Calculated properties

Sr4Al6O12Te sodalite
functional: r2SCAN (on a learned potential's structures, which DFT didn't relax again where its forces were small, with any size correction from that potential's own relaxations)
Cu interstitial migration barrier: 1.51 eV

Ca4P6N12Te (space group I-43m), ion: Cu, by: interstitial, directions: 1
functional: PBEsol (on a learned potential's structures, which DFT didn't relax again where its forces were small, with any size correction from that potential's own relaxations)
Cu interstitial migration barrier: 2.45 eV

orthorhombic perovskite YCoO3, ion: Cu, by: interstitial, directions: 1
functional: r2SCAN+U (on a learned potential's structures, which DFT didn't relax again where its forces were small, with any size correction from that potential's own relaxations)
Cu interstitial migration barrier: 0.56 eV

GaAl2RhO6 (space group R-3), ion: Cu, by: interstitial, directions: 1
functional: r2SCAN (on a learned potential's structures, which DFT didn't relax again where its forces were small, with any size correction from that potential's own relaxations)
Cu interstitial migration barrier: 1.88 eV

pyrochlore Lu2Pt2O7, ion: Cu, by: interstitial, directions: 1
functional: r2SCAN (on a learned potential's structures, which DFT didn't relax again where its forces were small, with any size correction from that potential's own relaxations)
Cu interstitial migration barrier: 2.17 eV

Ca2SnO4 (space group Pbam), ion: Cu, by: interstitial, directions: 1
functional: r2SCAN (on a learned potential's structures, which DFT didn't relax again where its forces were small, with any size correction from that potential's own relaxations)
Cu interstitial migration barrier: 0.63 eV

rhombohedral YOF, ion: Cu, by: interstitial, directions: 1
functional: r2SCAN (on a learned potential's structures, which DFT didn't relax again where its forces were small, with any size correction from that potential's own relaxations)
Cu interstitial migration barrier: 2.07 eV

Mg6Al2O9 (space group P-31m), ion: Cu, by: interstitial, directions: 1
functional: r2SCAN (on a learned potential's structures, which DFT didn't relax again where its forces were small, with any size correction from that potential's own relaxations)
Cu interstitial migration barrier: 3.83 eV

clinobarylite (BaBe2Si2O7), ion: Cu, by: interstitial, directions: 1
functional: r2SCAN (on a learned potential's structures, which DFT didn't relax again where its forces were small, with any size correction from that potential's own relaxations)
Cu interstitial migration barrier: 1.41 eV

Sr4P6ON12 (space group I-43m), ion: Cu, by: interstitial, directions: 1
functional: r2SCAN (on a learned potential's structures, which DFT didn't relax again where its forces were small, with any size correction from that potential's own relaxations)
Cu interstitial migration barrier: 2.46 eV

double perovskite Ba2YTaO6 (space group Fm-3m), ion: Cu, by: interstitial, directions: 1
functional: r2SCAN (on a learned potential's structures, which DFT didn't relax again where its forces were small, with any size correction from that potential's own relaxations)
Cu interstitial migration barrier: 1.36 eV

SrAs2O6 (space group P-31m), ion: Cu, by: interstitial, directions: 1
functional: r2SCAN (on a learned potential's structures, which DFT didn't relax again where its forces were small, with any size correction from that potential's own relaxations)
Cu interstitial migration barrier: 0.34 eV

Sr3YScO6 (space group R-3c), ion: Cu, by: interstitial, directions: 1
functional: r2SCAN (on a learned potential's structures, which DFT didn't relax again where its forces were small, with any size correction from that potential's own relaxations)
Cu interstitial migration barrier: 1.04 eV

AcOBr (space group P4/nmm), ion: Cu, by: interstitial, directions: 1
functional: r2SCAN (on a learned potential's structures, which DFT didn't relax again where its forces were small, with any size correction from that potential's own relaxations)
Cu interstitial migration barrier: 0.95 eV

DyPaO4 (space group P4/mmm)
functional: r2SCAN (on a learned potential's structures, which DFT didn't relax again where its forces were small, with any size correction from that potential's own relaxations)
Cu interstitial migration barrier: 2.17 eV

double perovskite Ba2YSbO6, ion: Cu, by: interstitial, directions: 1
functional: r2SCAN (on a learned potential's structures, which DFT didn't relax again where its forces were small, with any size correction from that potential's own relaxations)
Cu interstitial migration barrier: 1.34 eV